a (111) superlattice of perovskite SrTiO3 and LaScO3, 3 and 1 cation planes in turn, stress-free, space group P1, pseudocubic axes a ≤ b ≤ c / PBEsol on r2SCAN+rVV10 geometries (remark: this method missed its lab check; its symmetry isn't settled) / ε$_∞$ along a: 5.72 / bb component of the electronic dielectric tensor: 5.76 / ε^∞_cc: 5.74
amorphous In-Ga-Zn oxide (In:Ga:Zn = 10:1:1), In atom (bonded to 6 O; 3.98 Å from the defect) at interstitial H (charge -1; as a hydroxyl; nearest metals Zn at 2.5 Å, In at 2.6 Å, In at 2.7 Å, In at 3.4 Å and In at 3.6 Å) / DFT (r2SCAN) (remark: such values missed their lab check, which had only other elements; a learned potential made the glass; it may ionize in a larger cell; metals trap two of the electrons, and in HSE06 such forms are almost never as stable as charge +1; includes a lasting rearrangement of the glass) / QCC C_Q for In-115: -252 MHz / quadrupolar asymmetry parameter η$_Q$: 0.46
(0001)-oriented wurtzite Al$_{0.67}$Sc$_{0.33}$N between shorted (111)-oriented aluminum electrodes, 8 cation planes thick, ordered alloy with zigzag chains of the rarer cation, fcc Al strained to fit the film, abrupt single-domain model, with 1/3 H added for each outermost cation at its top interface, polarized toward the top interface / LDA on r2SCAN+rVV10 geometries (remark: not checked against measurements; an electrode reconstructed; an electrode reconstructed in the reference capacitor; includes any change in the interface's reconstruction) / energy change from the stoichiometric interface (relative to H2 at 0 K, uncorrected): -0.12 eV per H added
gallium zinc oxide (amorphous, 2 Ga per 1 Zn), Ga atom (neighbours O at 1.87, 1.91 and 1.95 Å; nearest metal Ga at 3.17 Å; 1.51 Å from the defect) with the most spin in its sphere at an O vacancy (charge +1; the missing O was bonded to 2 Ga and 1 Zn; nearest metals Ga at 1.5 Å, Zn at 2.3 Å, Ga at 2.4 Å, Ga at 3.0 Å and Ga at 3.1 Å) / LAK on r2SCAN geometries (remark: a learned potential made the glass; this form is never the stable one in HSE06) / s-projected atomic spin population (PAW sphere): 0.163 electrons / atomic p spin population (PAW sphere): 0.110 electrons / on-site d spin population (PAW sphere): 0.003 electrons
Lu$_3$Ir$_2$Ge$_3$ in Cmcm, relaxed using the r2SCAN functional, a the shortest axis and c the longest / r2SCAN + Boltzmann transport with a constant mean free path (remark: this method missed its lab check; the mean Hall coefficient's sign depends on the scattering that is assumed; the bands' parts of the mean Hall coefficient nearly cancel, so unequal scattering could change even its sign; so anisotropic that a polycrystal's value can lie far from the mean) / ordinary low-field Hall coefficient R$_H$ for B ∥ a at 295 K (negative for electrons): -7.43 ×10⁻¹⁰ m³/C / initial slope dρ_H/dB of the ordinary Hall resistivity for B ∥ b at 295 K (negative if electron-like): 1.14 ×10⁻¹⁰ m³/C / weak-field ordinary Hall constant at 295 K for a c-axis field (positive if hole-like): 1.15 ×10⁻¹⁰ m³/C / ordinary R$_H$ at 295 K (low-field limit, directional average, negative if electron-like): -1.71 ×10⁻¹⁰ m³/C
baddeleyite-type HfO$_2$, phosphorus-for-oxygen substitution (PO), 4e lattice site, 3 Hf and 1 O in the nearest-neighbour shell, mean separation 2.19 Å, formation energies referenced to the elements in their standard phases / r2SCAN with HSE06 band edges (remark: not checked against measurements) / defect formation energy at mid-gap: 7.93 eV / favoured charge state with the Fermi energy at the middle of the band gap: 1 e
polar orthorhombic (Pca21) HfO2 with Sc on 12.5% of the cation sites and F on 6.25% of the anion sites, stress-free, one quasi-random Hf28Sc4O60F4 cell / r2SCAN+rVV10 / average Bader charge of Sc: 2.14 e / average Bader charge of Hf: 2.73 e / average Bader charge of O: -1.36 e / average Bader charge of F: -0.82 e
the reaction Ti(C6H6)(NH3)* → Ti(NH3)* + C6H6* on N/Ti-terminated TiN(100) / RPBE//rev-vdW-DF2 (remark: this method puts whole depositions too far uphill) / energy change of the surface reaction, each species adsorbed on its own: 1.30 eV
reaction Ir(C2H4)2(Cp)* + H* → Ir(C2H4)2* + CpH* on Ir(111) / harmonic transition-state theory on r2SCAN+rVV10//rev-vdW-DF2 (remark: the same calculation in rev-vdW-DF2 missed its lab check on barriers; the path may rise further; only an estimate, as no saddle converged) / log10 of the forward rate constant in s⁻¹ at 200 °C, per site at unit coverages: 0.9 / log10 of the forward rate constant in s⁻¹ at 300 °C, per site at unit coverages: 3.1 / log10 of the forward rate constant in s⁻¹ at 400 °C, per site at unit coverages: 4.6 / base-10 logarithm of the per-site reverse rate constant in s⁻¹ at 300 °C and unit coverages: -19.0
amorphous InGaZnO_x (In/Ga/Zn molar ratio 4/1/1), In atom (bonded to 5 O at 2.10 to 2.24 Å), defect-free, melt-quenched sample 4 / DFT (r2SCAN) (remark: such values missed their lab check, which had only other elements; a learned potential made the glass) / QCC C_Q for In-115: 245 MHz / quadrupolar asymmetry parameter η$_Q$: 0.67
surface reaction SiIN(C(CH$_3$)(NCH$_3$))(CH$_3$)(ads) → SiN(C(CH$_3$)(NCH$_3$))(CH$_3$)(ads) + I(ads) on NiSi(111) (Ni/Si termination) / rev-vdW-DF2 (remark: this method missed its lab check; the surface itself rearranges) / activation energy (E$_a$) relative to the adsorbed reactant state: 0.21 eV
zero-bias MIM junction of FE Hf$_{0.5}$Zr$_{0.5}$O$_2$(111) (Pca2_1) with Ru(0001) on both sides, 6 cation planes thick, ordered alloy, hcp Ru strained to fit the film, abrupt single-domain model, polarization counted from cubic fluorite, with 1/2 O removed for each outermost cation at its top interface, polarized toward the top interface, planes counted from the interface that the polarization points away from / r2SCAN+rVV10 (remark: not checked against measurements) / g(E$_F$) for cation layer 1: 0.095 per eV per cation / g(E$_F$) for cation layer 2: 0.0057 per eV per cation / g(E$_F$) for cation layer 3: 0.00032 per eV per cation / g(E$_F$) for cation layer 4: 0.00035 per eV per cation / g(E$_F$) for cation layer 5: 0.0088 per eV per cation / g(E$_F$) for cation layer 6: 0.17 per eV per cation
wurtzite Al$_{0.75}$Sc$_{0.25}$N with 8.33% La on the cation sublattice, (0001) layer biaxially strained by +2%, one Al$_{32}$Sc$_{12}$La$_4$N$_{48}$ quasirandom cell, no configurational averaging / r2SCAN+rVV10 (remark: not checked against measurements) / static k value perpendicular to the c-axis at fixed strain: 11.12 / ε$_{33}$^S (static): 16.00
Ru(CO)$_2$ + H channel of gas-phase RuH(CO)$_2$ dissociation / ωB97M-V//ωB97X-D3(BJ) (remark: not checked against measurements) / bond dissociation energy D_0: 2.81 eV
SrZn$_5$ in P6/mmm, r2SCAN-optimized geometry / HSE06 + Boltzmann transport with a constant relaxation time (remark: the same calculation in r2SCAN missed its lab check on Hall coefficients for a constant mean free path) / ordinary low-field Hall coefficient R$_H$ for B ∥ a at 295 K (negative for electrons): 0.328 ×10⁻¹⁰ m³/C / weak-field ordinary Hall constant at 295 K for a c-axis field (positive if hole-like): 0.866 ×10⁻¹⁰ m³/C / ordinary R$_H$ at 295 K (low-field limit, directional average, negative if electron-like): 0.507 ×10⁻¹⁰ m³/C
reaction Mo(N(CH3)2)4* → Mo(N(CH3)2)3* + N(CH3)2* on Si-terminated tetragonal MoSi2(112) precovered with 15.7 Si per nm², A = 1.65 nm² / harmonic transition-state theory on rev-vdW-DF2 (remark: this method missed its lab check on clean surfaces' barriers; the surface itself rearranges; the layer rearranges into a lower form than its reference; an adsorbed state may be short-lived; the barrier may be too high, as the path starts above the reactants' lowest state; the search may have missed a lower arrangement of the layer; the layer is metastable) / log10 of the forward rate constant in s⁻¹ at 200 °C: 6.4 / log10 of the forward rate constant in s⁻¹ at 300 °C: 7.6 / log10 of the forward rate constant in s⁻¹ at 400 °C: 8.5